Calculated properties

We ran optB88-vdW//rev-vdW-DF2 on the reaction CH4* → CH3* + H* on Al/Ni-terminated NiAl(110) precovered with 12.8 Al per nm² (0.94 nm² cell) (remark: the same calculation in rev-vdW-DF2 missed its lab check on clean surfaces' barriers) and found that its activation barrier from the adsorbed reactant is 1.59 eV, its energy of the transition state relative to the gas-phase reactant is 1.44 eV and its energy of the transition state less that on the clean surface, both relative to the gas is 0.12 eV.
We ran r²SCAN on r²SCAN+rVV10 geometries on an O atom (in C2H8GaHfO3; bonded to H, Hf and Ga) of the adsorbed product of the step Hf-O-H* + GaMe3 → Hf-O-GaMe2* + CH4 (earlier: HfCl4 binds at O-H and loses Cl as HCl, then H2O replaces the grafted group's Cl with OH, releasing HCl (three times)) on α-cristobalite SiO2(101) slab with single (Q3) silanols at a coverage of 4.9 nm⁻² (adsorbate coverage of 0.61 per nm²) (remark: the product may have lower forms) and found that its Bader charge of O (ground state) is -1.31 e, its Bader charge of O (with the core hole, counting its charge) is -0.78 e and its adsorbate's gain of Bader electrons with the core hole (which overstates the charge transfer) is 0.15.
We ran LAK + defect scattering theory on a substitutional Be dopant in cubic molybdenum (Mo) (space group Im-3m) and found that its residual resistivity in the dilute limit is 6.08 μΩ cm per at.%.
When Sn on Si's site next to interstitial C in diamond cubic Si (space group Fd-3m) (charge +1, spin 1/2, about Cs symmetry, nucleus: C with 3 Si at 1.78 to 1.83 Å, part of the defect and with the most spin) is calculated with PBEsol on HSE06 geometries (remark: sensitive to the k-mesh; rough, as it's sensitive to the k-mesh), the isotropic ¹³C hyperfine coupling a is 14.1 MHz and the axial ¹³C hyperfine coupling b (A∥ = a + 2b) is 16.0 MHz.
When Ru(acac) adsorbed on Ru(10-15) (acac: acetylacetonate) is calculated with r²SCAN+rVV10//rev-vdW-DF2 (remark: the same calculation in rev-vdW-DF2 missed its lab check), the formation energy (against Ru(s), CH4(g), H2O(g) and H2(g)) is 3.73 eV.
When a B dopant on a N site in monoclinic GaAl7N8 (space group Cm) (ordered alloy, site 4b, coordination 3 Al + 1 Ga, mean host bond length 1.90 Å) is calculated with DD-RSH-CAM (remark: this charge state isn't settled), the distance from the B atom to its nearest neighbour, N (charge +4) is 1.49 Å, the displacement of the B atom from the lattice site (charge +4) is 2.50 Å, the distance from the B atom to its nearest neighbour, N (charge +3) is 1.51 Å, the displacement of the B atom from the lattice site (charge +3) is 1.84 Å, the distance from the B atom to its nearest neighbour, Ga (charge +1) is 2.11 Å and the displacement of the B atom from the lattice site (charge +1) is 0.03 Å.
When the reaction PH3(g) → PH2* + H* (dissociative adsorption; PH2 goes to the Si atom and H to the Sn atom) at the two atoms of one dimer (bare Si and bare Sn) on clean Si(001)-2×1 (2.36 nm² cell) is calculated with transition-state theory on r²SCAN+rVV10 (remark: this method missed its lab check on barriers), the log10 of the rate of crossing the barrier in s⁻¹ (from the gas at 1 Torr, per free site, 400 °C) is 4.2, the log10 of the rate of crossing the barrier in s⁻¹ (from the gas at 1 Torr, per free site, 600 °C) is 3.8, the log10 of the rate of crossing the barrier in s⁻¹ (from the gas at 1 Torr, per free site, 800 °C) is 3.5, the log10 of the rate of crossing the barrier in s⁻¹ (from the gas at 1 Torr, per free site, 1000 °C) is 3.4, the log10 of the rate constant of crossing the barrier in s⁻¹ (from the adsorbed state, 400 °C) is 4.8 and the log10 of the rate constant of crossing the barrier in s⁻¹ (from the adsorbed state, 600 °C) is 6.6.
We ran rev-vdW-DF2 on an adatom of H on free-standing monolayer 1T-ZrSe2 and found that its most stable charge with Fermi level in mid gap is 1 e.
When the CH3I adsorbate on the mixed molybdenum/nitrogen termination of beta-Mo2N(001) is calculated with RPBE//rev-vdW-DF2 (remark: the same calculation in rev-vdW-DF2 missed its lab check), the adsorption energy (negative if bound) is -0.37 eV and the formation energy (against CH4(g), HI(g) and H2(g)) is 0.36 eV.
When a La dopant on a Hf site in monoclinic hafnium oxide (space group P21/c) (charge state -1, free-carrier scattering neglected, defect concentration 1 × 10²⁰ cm⁻³, T = 300 K, RTA) is calculated with HSE06 (partly with r²SCAN force constants) + T-matrix and Boltzmann transport (remark: the same calculation in r2SCAN missed its lab check on dopants that give free carriers; the defect's scattering is probably a little low; the host's anharmonic force constants fit less well than usual), the phonon frequency (below which 50% of the heat is carried) is 2.2 THz and the phonon mean free path (below which 50% of the heat is carried) is 37 nm.
We ran DFT (r2SCAN) on As on Si's site next to a vacancy of Si in NiSi2 (space group Fm-3m) (in the lowest form on its migration path) (remark: not checked against measurements) and found that its lowest principal value of the elastic dipole (positive if it expands the crystal) is -7.6 eV, its middle principal value of the elastic dipole (positive if it expands the crystal) is -5.9 eV and its highest principal value of the elastic dipole (positive if it expands the crystal) is -2.5 eV.
We ran LAK on r²SCAN geometries on an O atom (neighbours Ga at 2.00 Å (which has 5 O), In at 2.11 Å (4 O), Zn at 2.14 Å (4 O), In at 2.26 Å (5 O); 2.76 Å from the defect) at an O vacancy (charge +2; the missing O was bonded to 2 In, 1 Ga and 1 Zn; nearest metals Ga at 2.0 Å, Zn at 2.0 Å, In at 2.2 Å, In at 2.7 Å and In at 2.8 Å) in reduced-density amorphous InGaZnO4 (ρ = 5.53 g cm⁻³) (remark: such values missed their lab check; a learned potential made the glass) and found that its quadrupole coupling C_Q of ¹⁷O is 2.37 MHz and its field-gradient asymmetry η is 0.21.